reduced-density amorphous InGaZnO₄ (ρ = 4.75 g cm⁻³), O atom (of a hydroxyl; neighbours Ga at 1.94 Å (which has 4 O), Zn at 2.19 Å (4 O), Zn at 2.21 Å (4 O); H at 0.989 Å; 0.99 Å from the defect) at interstitial H (charge +1; as a hydroxyl; nearest metals Ga at 2.4 Å, Ga at 2.6 Å, Zn at 2.7 Å, Zn at 2.9 Å and In at 3.2 Å), broadened by 1 eV, energy scale aligned to the experimental peak of ZnO
functional: r2SCAN with a full core hole
remark: not checked against measurements; a learned potential made the glass
maximum cross-section σ_max of the 1st of 3 O K-edge absorption peaks: 1.13 Mb
oxygen K-edge photoabsorption cross section at peak 2 of 3: 1.47 Mb
O K-edge XANES peak cross-section (peak 3 of 3): 1.22 Mb

a-In–Ga–Zn–O with cation ratio In:Ga:Zn = 1:4:1, O atom (neighbours Ga at 1.83 Å (which has 4 O), Ga at 1.89 Å (4 O), Ga at 1.92 Å (4 O); 2.22 Å from the defect) at an O vacancy (charge +2; the missing O was bonded to 3 Ga; nearest metals Ga at 2.0 Å, Ga at 2.1 Å, Ga at 2.2 Å, Ga at 2.9 Å and Ga at 3.5 Å), broadened by 1 eV, energy scale aligned to the experimental peak of ZnO
functional: LAK with a full core hole on r2SCAN geometries
remark: not checked against measurements; a learned potential made the glass; includes a lasting rearrangement of the glass
maximum cross-section σ_max of the 1st of 3 O K-edge absorption peaks: 1.34 Mb
oxygen K-edge photoabsorption cross section at peak 2 of 3: 0.83 Mb
O K-edge XANES peak cross-section (peak 3 of 3): 0.47 Mb